formula	symmetry	system	functional	remark	surface energy γ [J/m²]
AlB2-type hafnium diboride	P6/mmm	(10-11) facet, 19.2-Å-thick slab	r²SCAN	-	3.05
MgTiAuAg	F-43m	(110) surface, 11.4 Å film	PBEsol	-	1.37
tetragonal PtNi2Ga	I-4m2	(100) facet, 5.6-Å-thick slab	LDA	doubtful: it includes the strain energy of another functional's geometry	2.26
hexagonal Hf2ZrNbN4	P-6m2	(11-20) facet, 4.6-Å-thick slab	HISS	doubtful: it includes the strain energy of another functional's geometry	2.60
cubic LaCrF6	Fm-3m	(001) facet, 4.2-Å-thick slab	r²SCAN	-	0.69
trigonal NiAuSnSb	P3m1	(11-20) facet, 8.2-Å-thick slab	HISS+SOC	doubtful: it includes the strain energy of another functional's geometry	0.92
orthorhombic Hf2NiC	Cmcm	(001) facet, 10.1-Å-thick slab	BLYP	doubtful: it includes the strain energy of another functional's geometry	2.08
rhombohedral Mg2Cd2S3Te	R3m	(11-20) facet, 4.2-Å-thick slab	r²SCAN	-	0.36